* anti-Ruddlesden-Popper Ca4Sb2O(001) slab (I4/mmm): HSE06, as a correction to r2SCAN HSE06 electron affinity 2.59 eV, HSE06 E_vac − E_VBM at the most stable surface 4.15 eV
* orthorhombic KCuO2(110) slab (Cmcm): HSE06, as a correction to r2SCAN HSE06 electron affinity 2.04 eV, HSE06 E_vac − E_VBM at the most stable surface 5.01 eV
* Gd3AlO6 (Cmc21), (110) surface: HSE06, as a correction to r2SCAN HSE06 electron affinity 0.16 eV, IP (HSE06) 5.97 eV
* rhombohedral Nd6OsO12(0001) slab (R-3): HSE06, as a correction to r2SCAN (remark: 4f levels left out) HSE06 electron affinity 4.04 eV, IP (HSE06) 5.47 eV
* monoclinic Ca2Zr3O8(100) slab (C2/m): HSE06, as a correction to r2SCAN HSE06 electron affinity -0.05 eV, IP (HSE06) 5.35 eV
* monoclinic Tl3YS3(001) slab (P21/m): HSE06, as a correction to r2SCAN HSE06 electron affinity 2.96 eV, HSE06 E_vac − E_VBM at the most stable surface 4.84 eV
* Sc2In4O9 (P-3c1), (01-12) surface: HSE06, as a correction to r2SCAN HSE06 electron affinity 2.82 eV, HSE06 E_vac − E_VBM at the most stable surface 6.88 eV
* orthorhombic Mg3WN4(010) slab (Pmn21): HSE06, as a correction to r2SCAN HSE06 electron affinity 0.77 eV, HSE06 E_vac − E_VBM at the most stable surface 5.62 eV
* cubic Pb2ScTaO6 (Fm-3m), (100) surface: HSE06, as a correction to r2SCAN (remark: from the mean of two faces 0.4 eV apart; about 1.0 eV more on a face of like energy; the crystal distorts in a learned potential) HSE06 electron affinity 2.40 eV, HSE06 E_vac − E_VBM at the most stable surface 6.05 eV
* TlAgV2O6 (C2/c), (110) surface: HSE06, as a correction to r2SCAN HSE06 electron affinity 4.22 eV, IP (HSE06) 8.12 eV
* Ba3ZnTiWO9 (P63mc), (10-10) surface: HSE06, as a correction to r2SCAN (remark: about 1.4 eV more on a face of like energy) HSE06 electron affinity 1.02 eV, IP (HSE06) 5.51 eV
* scheelite LiYF4(112) slab: HSE06, as a correction to r2SCAN (remark: about 0.5 eV more on a face of like energy) HSE06 electron affinity 0.33 eV, HSE06 E_vac − E_VBM at the most stable surface 10.61 eV
* orthorhombic BiMg2VO6(130) slab (Cmcm): HSE06, as a correction to r2SCAN HSE06 electron affinity 2.61 eV, IP (HSE06) 7.35 eV
* monoclinic Y2O2(O2) (C2/m), (11-1) face: HSE06, as a correction to r2SCAN HSE06 electron affinity 0.87 eV, IP (HSE06) 6.67 eV
* monoclinic CaLaCrMoO6(010) slab (Pc): HSE06, as a correction to r2SCAN HSE06 electron affinity 3.20 eV, IP (HSE06) 4.69 eV
* orthorhombic Ge2ON2(110) slab (Cmc21): HSE06, as a correction to r2SCAN HSE06 electron affinity 3.46 eV, HSE06 E_vac − E_VBM at the most stable surface 7.91 eV
* trigonal LaHfSbO6(0001) slab (P312): HSE06, as a correction to r2SCAN (remark: about 2.1 eV more on a face of like energy) HSE06 electron affinity 0.89 eV, IP (HSE06) 6.16 eV
* Ca6TiO8 (Fm-3m), (100) surface: HSE06, as a correction to r2SCAN (remark: from the mean of two faces 0.4 eV apart) HSE06 electron affinity 0.30 eV, HSE06 E_vac − E_VBM at the most stable surface 5.55 eV